DFT results

compound & case & theory & remark & ¹⁷O NMR quadrupolar coupling parameter C_Q [MHz] & asymmetry parameter η of the electric field gradient tensor \\
\hline
InGaZnO4 (amorphous, low density, 4.75 g/cm³) & O atom (bonded to 2 Ga and 1 Zn; 2.92 Å from the defect) at an O vacancy holding one H (charge +1; as H on metal; the missing O was bonded to 2 In and 1 Ga; nearest metals Ga at 1.8 Å, In at 2.3 Å, In at 2.4 Å, Ga at 3.3 Å and Zn at 3.4 Å) & r2SCAN & such values missed their lab check; a learned potential made the glass & 5.69 & 0.59 \\